Compound; Case; Method; Minimum N-Ir distance [Å]; Bader charge on the nitrogen solute [e]; Normal expansion relative to the clean grain boundary [Å]
N solute at the fcc Ir Σ3 (111)[1-10] STGB (coherent twin); interstitial solute, areal density 3.12 nm⁻²; r2SCAN meta-GGA; 1.90; -0.93; 0.19